Nb3Mo13 (Pm-3m) by r2SCAN -> unscreened plasma energy of free electrons 6.89 eV, lowest plasmon 11.16 eV, plasmonic quality −ε1/ε2 at 633 nm 0.04, sunlight absorbed by an opaque piece 33 %, daylight through a 10 nm film 14 %, mean interband ε2 from 800 to 2500 nm 35
TaNb₂Sn (Ama2, #40) by r2SCAN -> mean Bader charge (Ta) 0.23 e, mean Bader charge (Nb) 0.36 e, mean Bader charge (Sn) -0.94 e
HfRh2 (Cmmm) by r2SCAN -> electrons per atom (filled shells, Hf 5d) 2.8, band centre from the Fermi level (filled shells, Hf 5d) -2.83 eV, electrons per atom (filled shells, Rh 4d) 8.3, band centre from the Fermi level (filled shells, Rh 4d) -2.59 eV
YIn₂Bi (P4/mmm, #123) by r2SCAN+rVV10 -> states at Fermi level with spin-orbit coupling 0.44 per eV per atom